First-principles data

According to HSE06, V_O close to the interface of SiO2 with unstrained Si0.25Ge0.75(001) (within a-SiO2, 0.0 Å beyond interface 1, first shell of 2 Si) (remark: one site in one model; one charge is only metastable; this method missed its lab check) has a transition level above valence band of amorphous SiO2 (0/-2) of 6.55 eV, a transition level below conduction band of amorphous SiO2 (0/-2) of 0.92 eV, a transition level above valence band of Si0.25Ge0.75 (-1/-2) of 1.09 eV, a transition level below conduction band of Si0.25Ge0.75 (-1/-2) of -0.26 eV, a transition level above valence band of amorphous SiO2 (-1/-2) of 5.45 eV and a transition level below conduction band of amorphous SiO2 (-1/-2) of 2.03 eV. According to HSE06, substitutional N_Si near the interface of SiO2 with an Si(001) substrate (Δz = 8.9 Å into Si from interface 1, site with coordination 4 (all Si)) (remark: one site in one model; this method missed its lab check) has a transition level above valence band of amorphous SiO2 (0/-1) of 4.54 eV and a transition level below conduction band of amorphous SiO2 (0/-1) of 2.93 eV.